DFT results

Si3Ge3N8 (Pm, No. 6), +0.5% biaxial strain in the (001) plane; PBE; electron effective mass 0.37 m_0